a-Hf22.5Sr12.4Ti2.6O62.5 by r2SCAN+rVV10 (remark: a learned potential made the glass) => minimum thermal conductivity at 300 K (Cahill-Pohl model) 0.79 W/mK, Cahill-Pohl minimum thermal conductivity at high temperature 0.85 W/mK, speed of sound (longitudinal) 4.41 km s⁻¹, S-wave velocity 2.29 km s⁻¹
amorphous germanium-tellurium-selenium (34 at.% Ge, 45 at.% Te and 21 at.% Se) by r2SCAN+rVV10 (remark: a learned potential made the glass) => harmonic cV at 100 K 0.192 J/g·K, harmonic cV at 150 K 0.220 J/g·K, harmonic cV at 200 K 0.233 J/g·K, harmonic cV at 250 K 0.239 J/g·K, harmonic cV at 300 K 0.243 J/g·K, harmonic cV at 400 K 0.247 J/g·K
amorphous silicon-arsenic-sulfur (19 at.% Si, 22 at.% As and 59 at.% S) by r2SCAN+D3 (remark: a learned potential made the glass) => formation energy E_f -0.403 eV per atom
a-Al27.5Y7Si2.3P1.9O61.2 by r2SCAN with HSE06's shift (remark: a learned potential made the glass) => calculated Tauc optical gap 6.162 eV, n(633 nm) 1.719
a-Hf30.4Mg7.8Al2.9O30.6N28.3 by r2SCAN+rVV10 (remark: a learned potential made the glass) => harmonic cV at 500 K 0.336 J/g·K, harmonic cV at 600 K 0.348 J/g·K
amorphous Zn52Al25Ge15In8 oxide by r2SCAN+rVV10 (remark: a learned potential made the glass; this method failed its lab check; its conductivities tend to be low) => thermal conductivity (Allen-Feldman, 600 K) 0.858 W/mK
amorphous cobalt-boron alloy (89 at.% Co and 11 at.% B) by r2SCAN (remark: a learned potential made the glass; some cells are partly ordered) => harmonic cV at 500 K 0.444 J/g·K, harmonic cV at 600 K 0.450 J/g·K
a-Zr15.7Ta9.5Al5.9Si1.6O67.3 by r2SCAN+rVV10 (remark: a learned potential made the glass; this method failed its lab check; its conductivities tend to be low) => κAF at 300 K 0.859 W/mK, thermal diffusivity κ/(ρc) at 300 K 0.363 mm²/s